Simulation summary

amorphous HfO2 with 6.7 OH per nm², reaction O-H* + MoCp2H2 → O-MoH2(C5H5)* + CpH (MoCp2H2 = bis(cyclopentadienyl)dihydridomolybdenum), 1.19 nm² cell; ωB97M-V//r2SCAN+rVV10 (remark: not checked against measurements; its electronic state is in doubt; one patch of a glass that a learned potential made); energy of the separated products relative to the separated reactants: 1.57 eV; energy of desorption of the volatile product: 1.16 eV
clean TiN(100) surface, reaction MoO2Cl2 → MoO2Cl* + Cl* at a full inhibitor layer of 1,2-ethanedithiol (bound by ethanedithiol → C2H5S2* + ½ H2; 3.4 per nm²), less one molecule per cell,, 10 Pa gas pressure, 1.78 nm² cell; transition-state theory on optB88-vdW//r2SCAN+rVV10 (remark: not checked against measurements; an unconfirmed saddle; the reference layer relaxed to a lower form; with estimated vibrations); Arrhenius activation energy referenced to the adsorbed state at 400 °C: 0.78 eV; log10 of the forward rate constant from the adsorbed state (s⁻¹) at 400 °C: 7.4; base-10 logarithm of the per-site forward rate in s⁻¹ at 400 °C, assuming no reverse reaction: 4.2
amorphous SiO2 with 4.1 OH per nm², reaction Mo(MeCp)(CO)2(NO) → Mo(MeCp)(CO)(NO)* + CO (Mo(MeCp)(CO)2(NO) = dicarbonyl(methylcyclopentadienyl)(nitrosyl)molybdenum) at a full inhibitor layer of acetic acid (bound by AcOH + OH* → C2H3O2* + H2O; 3.4 per nm²), 1.45 nm² cell; optB88-vdW//r2SCAN+rVV10 (remark: not checked against measurements; an unconfirmed saddle; one patch of a glass that a learned potential made; the slab has a lower form); ETS relative to the separated reactants: 1.00 eV; activation energy from the adsorbed state: 1.96 eV; transition-state destabilization by the inhibitor (positive if raised), inhibited minus uninhibited surface at their respective best sites: 0.32 eV
bare (110) face of tungsten, reaction Y(MeCp)3 → C18H20Y* + H* (by C-H scission; Y(MeCp)3 = tris(methylcyclopentadienyl)yttrium), 1.13 nm² surface unit cell; r2SCAN+rVV10 (remark: crowded by its periodic images); dTS(C–H) of the bond cleaved in the reaction: 1.45 Å; lower bound on the saddle-point imaginary frequency: 878 1/cm; zero-point energy correction to the transition-state energy relative to the separated reactants: -0.30 eV
bare (111) face of copper, reaction Al(iBu)3 → C12H26Al* + H* (by C-H scission; Al(iBu)3 = triisobutylaluminium) at a full inhibitor layer of aniline (bound by aniline → C6H6N* + ½ H2; 5.4 per nm²), less one molecule per cell,, 1.48 nm² surface unit cell; rev-vdW-DF2//r2SCAN+rVV10 (remark: not checked against measurements); ETS relative to the separated reactants: 1.25 eV; activation energy from the adsorbed state: 1.88 eV; transition-state destabilization by the inhibitor (positive if raised), inhibited minus uninhibited surface at their respective best sites: 1.71 eV; reaction energy before product desorption, relative to the separated reactants: 0.84 eV
bare (0001) face of ruthenium, reaction C5H14NSi* → CH2* + C4H12NSi* at a full inhibitor layer of (dimethylamino)trimethylsilane (bound by SiMe3(NMe2) → SiC5H14N* + ½ H2; 1.9 per nm²), 1.57 nm² surface unit cell; RPBE//r2SCAN+rVV10 (remark: r2SCAN+rVV10 missed its lab check on layers' densities and losses; the products may lie far above their lowest places); ΔEr (products adsorbed on the surface): 0.09 eV
model ruthenium native oxide, disordered RuO2 on Ru(0001), OH density 3.8 per nm², trichloro(cyclopentadienyl)hafnium adsorbed, 1.57 nm² surface unit cell; transition-state theory on r2SCAN+rVV10 (remark: not checked against measurements; a structure isn't fully relaxed; includes a change of the surface's moments; one patch of a glass that a learned potential made); Arrhenius activation energy of molecular desorption at 250 °C: 2.23 eV; log10 of the frequency factor for molecular desorption in s⁻¹ at 250 °C: 19.0; decadic logarithm of the molecular desorption rate constant in s⁻¹ at 150 °C: -7.5; decadic logarithm of the molecular desorption rate constant in s⁻¹ at 250 °C: -2.4; decadic logarithm of the molecular desorption rate constant in s⁻¹ at 350 °C: 1.0; decadic logarithm of the molecular desorption rate constant in s⁻¹ at 450 °C: 3.5
2×1 reconstruction of Si(100) with one NH2 and one H coadsorbed on each dimer and NH2 at the same end of every dimer in a row, reaction [C4H9S]* + Ru(EtCp)2 → EtCp* + [C4H9S]Ru(EtCp) (Ru(EtCp)2 = bis(ethylcyclopentadienyl)ruthenium) at a full inhibitor layer of butanethiol (bound by BuSH + NH2* → C4H9S* + NH3; 3.4 per nm²), less one molecule per cell,, 10 Pa gas pressure, 1.18 nm² cell; transition-state theory on optB88-vdW//r2SCAN+rVV10 (remark: not checked against measurements; a higher saddle may lie on the way; crowded by its periodic images; from a constrained structure, not a true saddle; with estimated vibrations); log10 of the site-normalized net reaction rate in s⁻¹ at 150 °C, with competing channels neglected: -34.3; log10 of the site-normalized net reaction rate in s⁻¹ at 250 °C, with competing channels neglected: -26.9; log10 of the site-normalized net reaction rate in s⁻¹ at 350 °C, with competing channels neglected: -23.1
Cu native-oxide surrogate, Cu2O(100) with 5.6 bridging OH per square nanometer, reaction butanal → butanal* (bound by its C and its O, with one of the surface's OH pulled off it and onto the C), 10 Pa gas pressure, 1.43 nm² cell; transition-state theory on rev-vdW-DF2//r2SCAN+rVV10 (remark: this method missed its lab check on sticking probabilities); Arrhenius activation energy referenced to the adsorbed state at 250 °C: 0.84 eV; log10 of the forward rate constant from the adsorbed state (s⁻¹) at 250 °C: 3.7; log10 of the reverse rate constant in s⁻¹ at 250 °C: 5.0; base-10 logarithm of the per-site forward rate in s⁻¹ at 250 °C, assuming no reverse reaction: -3.7
hydroxylated hexagonal La2O3(0001), with 10.0 OH per nm², reaction Ru(tmm)(CO)3 → Ru(tmm)(CO)2* + CO (Ru(tmm)(CO)3 = tricarbonyl(trimethylenemethane)ruthenium) at a full inhibitor layer of butanethiol (bound by BuSH + OH* → C4H9S* + H2O; 5.8 per nm²), 1.20 nm² cell; rev-vdW-DF2//r2SCAN+rVV10 (remark: not checked against measurements; from a constrained structure, not a true saddle; the slab has a lower form; the surface has many forms, and lower ones may exist); ETS relative to the separated reactants: 8.15 eV; activation energy from the adsorbed state: 8.42 eV; transition-state destabilization by the inhibitor (positive if raised), inhibited minus uninhibited surface at their respective best sites: 7.14 eV
β-Si3N4(0001) surface terminated with 6.0 OH nm⁻² and 6.0 NH nm⁻², reaction O-H* + Si(nPr)(OMe)3 → O-Si(nPr)(OMe)2* + MeOH (Si(nPr)(OMe)3 = trimethoxy(propyl)silane), 10 Pa gas pressure, 1.50 nm² cell; transition-state theory on ωB97M-V//r2SCAN+rVV10 (remark: r2SCAN+rVV10 missed its lab check on sticking probabilities; a lower path may exist; the slab has a lower form); log10 of the site-normalized net reaction rate in s⁻¹ at 150 °C, with competing channels neglected: -5.4; log10 of the site-normalized net reaction rate in s⁻¹ at 250 °C, with competing channels neglected: -5.1; log10 of the site-normalized net reaction rate in s⁻¹ at 350 °C, with competing channels neglected: -4.9; log10 of the site-normalized net reaction rate in s⁻¹ at 450 °C, with competing channels neglected: -4.7
non-crystalline TiO2 with 4.1 surface OH groups per square nanometer, reaction Ru(acac)2(CO)2 → Ru(acac)(CO)2* + acac* (Ru(acac)2(CO)2 = bis(acetylacetonato)dicarbonylruthenium), 1.46 nm² surface unit cell; optB88-vdW//r2SCAN+rVV10 (remark: r2SCAN+rVV10 missed its lab check on barriers; one patch of a glass that a learned potential made; the saddle may be that of another motion); ETS relative to the separated reactants: -0.82 eV; greatest barrier out of a local minimum on the reaction path: 0.85 eV